Calculated properties

[r2SCAN] amorphous InGaZnO4 (cooled at 270 K/ps), O atom (bonded to 2 In and 1 Zn; 3.21 Å from the defect) at an O vacancy (charge +2; the missing O was bonded to 2 In and 1 Ga; nearest metals Ga at 2.1 Å, In at 2.4 Å, In at 2.8 Å, Ga at 3.5 Å and In at 3.8 Å) (remark: such values missed their lab check; a learned potential made the glass; includes a lasting rearrangement of the glass; the sign means little, as η is near 1): ¹⁷O QCC (C_Q) = 5.53 MHz, asymmetry parameter η of the electric field gradient tensor = 0.94